compound; case; theory; remark; longest intra-adsorbate Ti-C bond length [angstrom]; adsorbate C–C bond length [angstrom]; longest intra-adsorbate Ti-Cl bond length [angstrom]
TiCpCl3 adsorbed on Al-terminated Al3Ti(110) precovered with 8.6 Cl per nm²; lateral cell area: 1.4 nm²; rev-vdW-DF2; "the surface itself rearranges; an adsorbed state may be short-lived; may include a further rebuilding of the surface; the layer is metastable"; 2.38; 1.42; 2.25